Computed values

## Na2Hf3ZrN6 [Cm]
DFT (PBEsol) results
remark: doubtful
me*: 0.63 m0

## Cu2Al2TeSeS2 [P1]
HISS results
me*: 0.27 m0

## Cd5S3Te2 [Imm2]
BEEF-vdW results
remark: doubtful: the gap is so narrow that the bands may be inverted
me*: 0.07 m0

## PbSi6C7 [I-4m2]
MGGAC results
me*: 0.34 m0

## Cs4BeP2 [R-3m]
r²SCAN+D3(BJ)-ATM results
me*: 0.39 m0

## Ba2Lu2O5 [Ima2]
r²SCAN+D3(BJ)-ATM results
me*: 0.53 m0

## CsLiS [P63/mmc]
r2SCAN meta-GGA results
me*: 0.36 m0

## Sc2ZnO4 [R3m]
DFT (PBEsol) results
me*: 0.80 m0

## K2CdTiO4 [I-4]
r²SCAN+D3(BJ)-ATM results
me*: 0.70 m0

## Ga2SSe2 [I4_1md]
DFT (PBEsol) results
me*: 0.20 m0

## Cu2TeI3Br3 [P1]
vdW-DF2 results
me*: 0.46 m0

## CsSnCl3 [I4/mcm]
DFT-LDA results
me*: 0.13 m0